## MoReSe4 (P-6m2, no. 187)
vdW-DF results
remark: doubtful: it includes the strain energy of another functional's geometry
ΔHf: -0.22 eV per atom

## MgHfO3 (R3m, no. 160)
PW91 results
remark: doubtful: it includes the strain energy of another functional's geometry
ΔHf: -2.88 eV per atom

## Cd3PSb (Cmme, no. 67)
PET-OMat-S (machine-learned potential) results
ΔHf: 0.09 eV per atom

## monoclinic HfO2 (P21/c, no. 14)
PW91 results
remark: doubtful: it includes the strain energy of another functional's geometry
ΔHf: -3.64 eV per atom
experiment: formation enthalpy -1144 kJ/mol (monoclinic)

## RbOs2S6 (Fd-3m)
r2SCAN results
remark: doubtful: it includes the strain energy of another functional's geometry
ΔHf: -0.15 eV per atom

## In3GaAs3Sb (Pmm2)
PBE+D3(BJ) results
remark: doubtful: it includes the strain energy of another functional's geometry
ΔHf: -0.14 eV per atom

## Zn4AlVO8 (P2/m, no. 10)
PBE results
ΔHf: -1.79 eV per atom

## Y4P2Te3 (P-43m, no. 215)
PET-MAD-S 1.6 (machine-learned potential) results
ΔHf: -1.06 eV per atom

## SrNi4Ge2 (I4/mcm, no. 140)
PBE results
ΔHf: -0.34 eV per atom

## cubic perovskite PbTiO3, Pm-3m starting model
PBE results
ΔHf: -2.29 eV per atom
experiment: PbTiO3 (macedonite, P4mm): formation enthalpy -1198.7 kJ/mol (298.15 K)

## ordered Al0.5Ga0.5N (P3m1, no. 156)
PW91 results
ΔHf: -0.92 eV per atom

## YGdO3 (P3m1, no. 156)
MACE-MPA-0 (machine-learned potential) results
ΔHf: -3.62 eV per atom

## ordered Rb0.5Cs0.5Au3S2 (Cm, no. 8)
PBEsol results
remark: doubtful: it includes the strain energy of another functional's geometry
ΔHf: -0.25 eV per atom

## TiMoGe2Si2 (F222, no. 22)
PBE results
ΔHf: -0.35 eV per atom

## ordered PbGe0.5Si0.5O4 (Pmmm, no. 47)
r2SCAN+rVV10 results
remark: doubtful: it includes the strain energy of another functional's geometry
ΔHf: -1.46 eV per atom

## ordered Ta0.5Nb0.5P (Imm2, no. 44)
WC results
remark: doubtful: it includes the strain energy of another functional's geometry
ΔHf: -1.05 eV per atom

## Sr2Hg4TlIn (R-3m, no. 166)
PBE+D3 results
ΔHf: -0.44 eV per atom

## WNb2CN2 (Immm, no. 71)
MACE-MPA-0 (machine-learned potential) results
ΔHf: -0.53 eV per atom

## skippenite (Bi2Se2Te)
r2SCAN+rVV10 results
ΔHf: -0.35 eV per atom
experiment: formation enthalpy -128 kJ/mol

## Na2CeTe2F (Cmmm, no. 65)
PBE results
ΔHf: -1.62 eV per atom

## In5P3As2 (R3m)
PET-OMAD-S (machine-learned potential) results
ΔHf: -0.20 eV per atom

## LiSbSeTe, two-dimensional crystal
revPBE+D3(BJ) results
ΔHf: -0.39 eV per atom

## cubic Ag2O
PBE results
ΔHf: -0.12 eV per atom
experiment: formation enthalpy -30.6 kJ/mol (298 K)

## Ce3In (Pm-3m, no. 221)
PET-OMat-S (machine-learned potential) results
ΔHf: -0.21 eV per atom